| Compound | Symmetry | Theory | Result |
|---|---|---|---|
| monoclinic Ga6 Ta1 V5 | #10 | DFT (r2SCAN) | Ta 5d contribution to N(E_F) in states per eV per Ta atom 0.44; V 3d contribution to N(E_F) in states per eV per V atom 0.82; Ga 4s contribution to N(E_F) in states per eV per Ga atom 0.028; Ga 4p contribution to N(E_F) in states per eV per Ga atom 0.13 |
| orthorhombic Co1 Mn1 Ta1 | #74 | DFT (r2SCAN) | Ta 5d contribution to N(E_F) in states per eV per Ta atom 0.84; Mn 3d contribution to N(E_F) in states per eV per Mn atom 0.44; Co 3d contribution to N(E_F) in states per eV per Co atom 0.61 |
| tetragonal Co5 Pd1 Pt2 | #139 | DFT (r2SCAN) | Co 3d contribution to N(E_F) in states per eV per Co atom 1.13; Pd 4d contribution to N(E_F) in states per eV per Pd atom 0.32; Pt 5d contribution to N(E_F) in states per eV per Pt atom 0.36 |
| trigonal Al2 Ba1 Ge2 Sr1 | #164 | DFT (r2SCAN) | Ba 5d contribution to N(E_F) in states per eV per Ba atom 0.77; Sr 4d contribution to N(E_F) in states per eV per Sr atom 0.59; Al 3p contribution to N(E_F) in states per eV per Al atom 0.32; Ge 4s contribution to N(E_F) in states per eV per Ge atom 0.021; Ge 4p contribution to N(E_F) in states per eV per Ge atom 0.16 |